triclinic YBi₅Ti₃MoO₁₈ (P1)
functional: r2SCAN meta-GGA
ΔE_f: -2.35 eV atom⁻¹

tetragonal LaTa₂O₆ (P4/mmm)
functional: r2SCAN meta-GGA
ΔE_f: -3.29 eV atom⁻¹

tetragonal Zr₄N₅ (I4/m)
functional: r2SCAN meta-GGA
ΔE_f: -1.79 eV atom⁻¹

AgZn3AuO5 (Cm)
functional: HSE06 hybrid DFT
ΔE_f: -0.89 eV atom⁻¹

orthorhombic InSbO₃ (Pnma)
functional: r2SCANh
ΔE_f: -1.49 eV atom⁻¹

monoclinic Ba₆Sn₂NCl (P2₁/c)
functional: HSEsol
ΔE_f: -1.04 eV atom⁻¹

ErScSeS2 (Pnma)
functional: r2SCAN meta-GGA
ΔE_f: -2.21 eV atom⁻¹

half-Heusler NbCoSn
functional: r2SCAN meta-GGA
ΔE_f: -0.30 eV atom⁻¹

orthorhombic Na₃Au₂InO₄ (I222)
functional: r2SCAN meta-GGA
ΔE_f: -1.13 eV atom⁻¹

triclinic K₃GeBS₅ (P-1)
functional: r2SCAN meta-GGA
ΔE_f: -1.03 eV atom⁻¹

trigonal TmTh₂Pt₂AgSn₃ (P3m1)
functional: r2SCAN+rVV10
ΔE_f: -0.97 eV atom⁻¹

tetragonal palladium dioxide (P4₂/mnm)
functional: r2SCAN meta-GGA
ΔE_f: -0.40 eV atom⁻¹

monoclinic Ti₅O₄N₃ (C2/m)
functional: r2SCAN meta-GGA
ΔE_f: -2.58 eV atom⁻¹

RuIr3GaGe3 (R3)
functional: r2SCAN+rVV10
ΔE_f: -0.25 eV atom⁻¹

cubic CoBe₄Al (F-43m)
functional: r2SCAN meta-GGA
ΔE_f: -0.33 eV atom⁻¹

NdZr3F15 (R3m)
functional: r2SCAN meta-GGA
ΔE_f: -4.13 eV atom⁻¹

rhombohedral CaPt₃O₇ (R-3)
functional: r2SCAN meta-GGA
ΔE_f: -1.09 eV atom⁻¹

CaSnO3 (Pnma)
functional: HSE06 hybrid DFT
ΔE_f: -2.30 eV atom⁻¹

tetragonal Cs₂Rb₄O (I4/mmm)
functional: r2SCAN meta-GGA
ΔE_f: -0.46 eV atom⁻¹

tetragonal Mg₂GaSbN₄ (I-42m)
functional: r2SCAN meta-GGA
ΔE_f: -0.53 eV atom⁻¹

hexagonal scandium monosulfide (P6₃/mmc)
functional: r2SCAN meta-GGA
ΔE_f: -2.06 eV atom⁻¹
experiment: ScS (NaCl type, Fm-3m): formation enthalpy -413 kJ/mol (298 K)

rhombohedral Ca₇Ge₂Bi₂ (R-3m)
functional: r2SCAN meta-GGA
ΔE_f: -0.86 eV atom⁻¹

rhombohedral NaTlO₂ (R-3m)
functional: r2SCAN meta-GGA
ΔE_f: -1.21 eV atom⁻¹

rhombohedral AlVO₃ (R3c)
functional: r2SCAN+U
ΔE_f: -2.92 eV atom⁻¹